{"compound": "monoclinic Zn₂AgPd₈", "space_group": "C2/m", "system": "neutral Pd vacancy defect (site 2 of 4), 33-atom cell, from the pure elements", "method": "SOGGA", "remark": "doubtful: it includes the strain energy of another functional's geometry", "formation energy [eV]": 1.64}
{"compound": "cubic ordered CoAl₀.₇₅Ga₁.₂₅", "space_group": "P4̄3m", "method": "PBEsol", "theoretical band gap [eV]": 0.00}
{"compound": "TiCu2Ge", "space_group": "P4/mmm", "system": "neutral Cu vacancy, 32-atom cell", "method": "r²SCAN", "mean outward shift of the defect site's first shell of neighbours [Å]": -0.015, "largest shift of a host atom [Å]": 0.065}
{"compound": "orthorhombic Ni₄PtLa₂Sb₃", "space_group": "C222", "system": "As-on-Sb substitution (5-fold site), 1 in 9", "method": "SOGGA", "remark": "doubtful: it includes the strain energy of another functional's geometry", "substitution energy [eV]": -0.64}
{"compound": "monoclinic W₂Sb₃", "space_group": "C2/m", "method": "PET-MAD-S 1.6 (machine-learned potential)", "formation energy [eV per atom]": 0.30}
{"compound": "Zr4NbC5", "space_group": "I4/mmm", "system": "Hf substituting for Nb, 1 in 5", "method": "PBEsol", "density of states within about 0.4 eV of the Fermi level [states/eV per atom]": 0.212}
{"compound": "MgTl2SiTe4", "space_group": "I-42m", "system": "(100) surface, 12.5 Å film", "method": "TM", "electron affinity [eV]": 4.50}
{"compound": "ordered Sb₂S₀.₅Te₂.₅", "system": "As-on-Te substitution (site 3 of 3) in a sheet, 1 in 10", "method": "HSE06", "remark": "doubtful", "substitution energy [eV]": 0.79}
{"compound": "argutite (GeO₂)", "system": "Mo-on-Ge substitution, 1 in 8", "method": "r²SCAN", "substitution energy [eV]": 0.07}
{"compound": "MoVS3Se", "space_group": "Pmm2", "system": "Bi substituting for S (site 2 of 3), 1 in 12", "method": "r²SCAN", "density of states within about 0.4 eV of the Fermi level [states/eV per atom]": 0.500}
{"compound": "tetragonal BiY₂O₂", "space_group": "I4/mmm", "system": "Cl-on-O substitution, 1 in 10", "method": "LDA", "remark": "doubtful: it includes the strain energy of another functional's geometry", "substitution energy [eV]": 4.27}
{"compound": "fluorite-type CoSi₂", "system": "Sn-on-Co substitution, 1 in 8", "method": "MACE-MPA-0 (machine-learned potential)", "substitution energy [eV]": 4.57}
{"compound": "monoclinic WCrV₄", "space_group": "P2/m", "method": "optB88-vdW", "density of states within about 0.4 eV of the Fermi level [states/eV per atom]": 1.234}
{"compound": "tetragonal Zn₄Pd₅Ta(110) slab", "space_group": "P4/mmm", "system": "4.0 Å film", "method": "HSE06", "work function [eV]": 4.36}
{"compound": "rhombohedral Al₂W₃Ta₃", "space_group": "R32", "method": "PBEsol", "formation energy [eV per atom]": -0.11}
{"compound": "ZnTe", "space_group": "F-43m", "system": "Sn substituting for Zn, 1 in 16", "method": "PBEsol", "substitution energy [eV]": 1.59}
{"compound": "orthorhombic ordered K₀.₂Na₀.₈I", "space_group": "Immm", "method": "HISS", "theoretical widest gap near the Fermi level [eV]": 5.026, "theoretical gap between filled and empty levels [eV]": 5.026}
{"compound": "tetragonal Mo₈Ta(110) slab", "space_group": "I4/mmm", "system": "13.3 Å film", "method": "PET-MAD-S 1.6 (machine-learned potential)", "surface energy [J/m²]": 2.97}
{"compound": "cubic GaCoRuGe(110) slab", "space_group": "F4̄3m", "system": "10.4 Å film", "method": "PBEsol", "surface energy [J/m²]": 1.34}
{"compound": "rhombohedral Zn₂Be₂MgS₅(112̄0) slab", "space_group": "R3m", "system": "3.7 Å film", "method": "r²SCAN", "ionization energy [eV]": 6.71}
{"compound": "hexagonal YHBrI", "space_group": "P6₃mc", "system": "2D sheet, 4 layers", "method": "optB88-vdW", "remark": "doubtful", "electron affinity [eV]": 2.82}
{"compound": "tetragonal Au₂RhY", "space_group": "I4̄m2", "method": "PET-MAD-S 1.6 (machine-learned potential)", "bulk modulus [GPa]": 129}
{"compound": "orthorhombic Nb₂B₃(001) slab", "space_group": "Cmcm", "system": "6.2 Å film", "method": "HSE12s", "density of states within about 0.2 eV of the Fermi level [states/eV per atom]": 0.284}
{"compound": "γ-Ni₂SiO₄", "system": "Mn-on-Ni substitution, 1 in 8", "method": "r2SCAN+rVV10", "theoretical widest gap near the Fermi level [eV]": 0.888, "theoretical gap between filled and empty levels [eV]": 0.888}